Calculated properties

At the r2SCAN+rVV10 level, AsKS₄Yb (space group P2₁/m) shows a first-neighbor distance r(As–S) of 2.18 Å, a first-neighbor distance r(Yb–S) of 2.80 Å and a first-neighbor distance r(K–S) of 3.16 Å.
According to r2SCAN meta-GGA, Ag₂F₁₄ZnZr₂ (space group C2/m) has a F 2p orbital occupancy per atom of 5.6 and a mean energy of the filled fluorine 2p states measured from the valence band edge of -3.15 eV.
At the r2SCAN meta-GGA level, Au₆Mg₃Sr₂ (space group R3̄c) shows an avg. Im ε_inter for λ from 800 to 2500 nm of 36.
At the r2SCAN meta-GGA level, VO(AsO4) (space group Pnma) shows a density of states effective mass for electrons of 6.5 m_0, a conduction band effective density of states N_c at room temperature of 4.2e+20 cm^-3, an energy separation to the next conduction band of 0.00 eV, a hole effective mass m_h* of 3.8 m_0, a hole density-of-states effective mass of 7.4 m_0 and a N_V (300 K) of 5e+20 cm^-3.